Calculated properties

Within a mean-field microkinetic model on r2SCAN+rVV10//rev-vdW-DF2 (worse than guessing on published processes), thermal ALD of W on W(110) from W((CH3)3CN)2(N(CH3)2)2, then O2, then H2 (doses: 10 Pa for 2 s then 100 Pa for 10 s then 100 Pa for 10 s, with 5 s purges) (remark: this model missed its lab check; the model has no sink for the precursor's carbon, so any that stays limits growth; saturation is unsure, as dense layers rebuild the surface; no growth of W, with solid WO3 favoured; that may be false, as this functional puts deposition too far uphill) is found to have a net areal density of W atoms added per cycle at 100 °C of 0.00 atoms/nm².